First-principles data

## A-type Y2O3 in P-3m1, (0001) surface, 11.8 Å film
PBE results
ionization energy: 6.32 eV

## In<sub>2</sub>PSb in No. 160
SevenNet-0 (machine-learned potential) results
bulk modulus: 38 GPa

## trigonal cesium indium iodide (CsInI₂) in P-3m1, No. 164
PBE results
volume: 51.8 Å³/atom

## moncheite (PtTe<sub>2</sub>), neutral tellurium antisite on the platinum site (Te<sub>Pt</sub>), 27-atom supercell
PBE+D3(BJ) results
remark: doubtful: the average over energy may be far from the value at the Fermi level itself, and can even change the other way
density of states within about 0.4 eV of the Fermi level: 0.433 states/eV per atom

## MgZnO<sub>2</sub> (100) surface in No. 31, film thickness 5.0 Å
MACE-MPA-0 (machine-learned potential) results
surface energy: 1.16 J/m2

## FeB-type HfSi in Pnma
rev-vdW-DF2 results
density of states within about 0.2 eV of the Fermi level: 0.201 states/eV per atom

## AuCrS₂(112̄0) surface in R3̄m, 7.1 Å film
r²SCAN results
net magnetic moment: 0.75 μB/atom

## Al<sub>5</sub>As<sub>2</sub>Sb<sub>3</sub> (100) surface in No. 119, film thickness 8.5 Å
LAK results
ionization energy: 5.10 eV

## YSc<sub>2</sub>N<sub>3</sub> (001) surface in No. 71, film thickness 9.8 Å
HSEsol results
calculated band gap: 0.99 eV

## wurtzite CdO (10-10) surface, film thickness 15.5 Å
PBE+D2 results
electron affinity: 5.32 eV

## CdZnSeTe (11-20) surface in No. 160, film thickness 19.7 Å
r²SCAN results
electron affinity: 4.23 eV

## LaBiAl2O6 in I-42m, neutral La vacancy, 40-atom cell, from the pure elements
MACE-MPA-0 (machine-learned potential) results
formation energy: 10.54 eV

## Mo in Im-3m, (111) surface, 9.9 Å film
PBEsol results
mean distance to the nearest neighbour: 2.567 Å
distance between the film's outermost nuclei: 8.522 Å
shortest distance between two atoms: 2.446 Å

## Mg<sub>4</sub>ZnO<sub>5</sub> in No. 166, neutral magnesium vacancy (V<sub>Mg</sub>) (site 1 of 2), 40-atom supercell
PBE results
remark: doubtful: the moment doesn't fit the electron count, so bands are partly filled on this k-mesh
net spin moment of the cell: 1.816 μB
largest spin moment on one atom: 0.215 μB

## HfZrTiN<sub>3</sub> (010) surface in No. 44, film thickness 4.5 Å
r²SCAN results
work function: 2.68 eV

## LaSbTe (100) surface in No. 129, film thickness 6.6 Å
PBE results
mean distance to the nearest neighbour: 3.151 Å
distance between the film's outermost nuclei: 4.480 Å
shortest distance between two atoms: 3.097 Å